{"formula": "(101)-oriented alpha-cristobalite SiO2 with 4.9 Q3 Si-OH surface sites per nm²", "case": "band of the rock of CH2 bonded to C and Si (mixed with the rock of CH3 bonded to C; rock of CH2 bonded to two C; one mode per cell) at the reacting site after the step O-H* + Si(nPr)Cl3 → O-Si(nPr)Cl2* + HCl, 1.6 nm² surface cell", "xc": "DFT (PBEsol)", "remark": "not checked against measurements; the product may have lower forms", "infrared intensity (per cell, field normal to the surface) [km/mol]": 0.3}
{"formula": "H/Si(001)-(2×1) (fully covered apart from the reacting sites)", "case": "band of the rock of SiH3 bonded to Si (2 modes per cell) at the reacting site after the step Si2H6(g) → SiH3* + SiH3* (at neighbouring atoms of two dimers in one row (bare Si and bare Ge)), 2.4 nm² surface cell", "xc": "r2SCAN+rVV10", "remark": "not checked against measurements; this method's intensities are noisy on Si and Ge, and weak ones by twofold or more; the product may have lower forms", "infrared intensity (per cell, field normal to the surface) [km/mol]": 2.1}